| compound | space group | case | theory | remark | result | experiment |
|---|---|---|---|---|---|---|
| MgLaNO | Pmc2$_1$, No. 26 | - | hybrid DFT (HSE06) | - | calculated maximum gap around the Fermi energy 2.056 eV; calculated ε(lowest unoccupied) − ε(highest occupied) 2.056 eV | - |
| ZrTaCr$_2$O$_8$ | Cmmm, No. 65 | - | DFT (r2SCAN) | - | DOS near E$_F$ (about ±0.4 eV) 0.238 states/eV per atom; near-E$_F$ spin polarization 99.99 %; largest on-site spin moment 2.285 Bohr magnetons | - |
| ReSeTe | F$\bar{4}$3m, No. 216 | (110) surface plane, 9.0 Å thick film | DFT (r2SCAN) | - | surface energy σ 1.09 J/m2 | - |
| RhMnSe$_4$ | P2/m, No. 10 | 2D form, 2 monolayers | rev-vdW-DF2 | doubtful: this method may have relaxed the cell to another structure than the given one | DOS near E$_F$ (about ±0.2 eV) 0.413 states/eV per atom; near-E$_F$ spin polarization 48.32 %; largest on-site spin moment 2.528 Bohr magnetons | - |
| InGa$_2$TeSe$_2$ | Cm, No. 8 | 2D form, 2 monolayers | rVV10 | - | cleavage energy E$_{cl}$ 0.35 J/m2 | - |
| AcSCl | F$\bar{4}$3m, No. 216 | (110) surface plane, 17.2 Å thick film | DFT (PBEsol) | - | surface energy σ 0.50 J/m2 | - |
| Ca$_3$Pd$_2$Ag | P4/mmm, No. 123 | (110) surface plane, 10.0 Å thick film | r2SCAN+SOC | - | E$_{vac}$ − E$_F$ 2.89 eV | - |
| Nb$_3$Co$_8$Al | Pmmm, No. 47 | - | DFT (PBEsol) | - | atomic volume 11.9 Å3/atom | - |
| Mg$_2$VO$_3$ | Immm, No. 71 | - | MS1 | - | largest on-site spin moment 2.538 Bohr magnetons | - |
| YZr$_2$N$_3$ | P$\bar{3}$m1, No. 164 | $\mathrm{Sn_{Zr}}$ center, 1 out of 8 | rev-vdW-DF2 | - | DOS near E$_F$ (about ±0.4 eV) 0.286 states/eV per atom | - |
| Pd$_2$Ni | Immm, No. 71 | (010) surface plane, 9.2 Å thick film | hybrid DFT (HSE06) | - | DOS near E$_F$ (about ±0.2 eV) 0.374 states/eV per atom; near-E$_F$ spin polarization -37.75 % | - |
| In5P2As3 | C2 | (100) surface, 14.2 Å film | HISS | - | ionisation energy 5.06 eV | - |
| Ag$_3$In$_2$Sn$_2$ | C2/m, No. 12 | (110) surface plane, 9.0 Å thick film | DFT (r2SCAN) | - | average nearest-neighbor distance 2.847 Å; separation of the film's two opposite outermost atomic planes 7.229 Å; shortest interatomic contact 2.819 Å | - |
| Cd$_3$Zn$_2$Te$_5$ | Cm, No. 8 | (010) surface plane, 8.9 Å thick film | hybrid DFT (HSE06) | - | ionisation energy 5.78 eV | - |
| BiSbO4 | I41/a | - | DFT (r2SCAN) | - | mass density 8.019 g cm⁻³; average nearest-neighbor distance 1.986 Å; lattice parameter along the a axis 5.334 Å; c lattice constant 11.49 Å; average distance from Sb to its 4 nearest neighbors 1.900 Å | - |
| In$_3$GaTe$_2$Se$_2$ | Pm, No. 6 | - | r2SCAN+D3(BJ) | - | E$_f$ -0.52 eV per atom | - |
| Zr$_4$N$_5$ | C2/m, No. 12 | (001) surface plane, 13.6 Å thick film | r2SCAN+rVV10 | - | surface energy σ 1.64 J/m2 | - |
| cubic KTaO$_3$ | - | $\mathrm{O_{i}}^{×}$ center, 40-atom supercell, referenced to the pure elements | DFT (PBEsol) | - | defect formation enthalpy ΔH$_f$ 1.80 eV | - |
| V7Ni | Im-3m | neutral Ni vacancy, 32-atom cell | DFT-LDA | - | DOS near E$_F$ (about ±0.4 eV) 1.340 states/eV per atom | - |
| Nb$_4$Pd$_8$TlInGa$_2$ | Fmmm, No. 69 | - | hybrid DFT (HSE06) | - | DOS near E$_F$ (about ±0.4 eV) 0.527 states/eV per atom | - |
| PdPS | Pbcn, No. 60 | 2D form, 1L nanosheet | HSE06+D3 | - | calculated smallest direct gap 2.341 eV | bulk PdPS (Pbcn): band gap 1.4 eV (single crystal, 300 to 450 K, thermal gap, twice the activation energy, resistivity vs temperature) |
| CaMg2Cu2 | C2/m | - | hybrid DFT (HSE06) | doubtful: it includes the strain energy of another functional's geometry | E$_f$ -0.08 eV per atom | - |
| Ir4Co | R-3m | (0001) surface, 10.8 Å film | PBEsol+DMFT | - | largest local d moment surviving at long times in the paramagnet 0.698 Bohr magnetons; largest equal-time local magnetic moment of any d shell 1.604 Bohr magnetons; mass enhancement m*/m 1.352 | - |
| Zr$_2$V$_3$Ir | P6$_3$/mmc, No. 194 | - | DFT (r2SCAN) | - | lattice parameter along the a axis 5.194 Å; c lattice constant 8.476 Å; mass density 8.847 g cm⁻³; average nearest-neighbor distance 2.709 Å; shortest interatomic contact 2.545 Å | - |
| VW$_4$Ge$_2$Si$_8$ | Fmm2, No. 42 | $\mathrm{Va_{W}}^{×}$ center (next to 1 Ge and 9 Si), 45-site supercell | DFT (r2SCAN) | - | DOS near E$_F$ (about ±0.4 eV) 0.250 states/eV per atom | - |
| SrRuFeO$_6$ | P312, No. 149 | $\mathrm{Mn_{Fe}}$ center, 1 out of 6 | DFT (PBEsol) | doubtful: a reported test of magnetic order or of stability may not show what is said of it | cell spin magnetic moment 7 Bohr magnetons | - |
| Ba$_2$Ga$_4$PSe$_7$ | P1, No. 1 | mid pair | HISS | - | calculated maximum gap around the Fermi energy 2.300 eV; calculated ε(lowest unoccupied) − ε(highest occupied) 2.300 eV | - |
| CoSI | C2/m, No. 12 | 2D form, 2 monolayers | DFT (PBEsol) | - | calculated smallest direct gap 0.387 eV | - |
| Co$_4$ZnAl$_5$ | P4/mmm, No. 123 | - | DFT (PBEsol) | - | compression modulus 153 GPa | - |
| In$_3$BiTe | P2$_1$/m, No. 11 | (010) surface plane, 7.1 Å thick film | DFT (PBEsol) | - | calculated energy gap 0.00 eV | - |
| Mn$_4$Ir$_3$PtSn$_4$ | P$\bar{4}$3m, No. 215 | - | DFT (PBEsol) | not the ground state | compression modulus 130 GPa | - |
| InSiTeS2 | - | sheet | hybrid DFT (HSE06) | - | ionisation energy 6.38 eV | - |